clean MgO(100) surface, surface Mg atom (bonded to 5 O, and to Cl of the adsorbate; 0.1 Å above the adsorbate-free surface's top heavy atom; one of 2 alike) beside intact adsorbed SiH2Cl2, adsorbed at an areal density of 0.71/nm² by r2SCAN on r2SCAN+rVV10 geometries (remark: a bond of the surface opens) -> net Bader charge of the magnesium atom in the ground state 1.68 e, Bader charge of Mg with the core hole (hole charge included) 2.27 e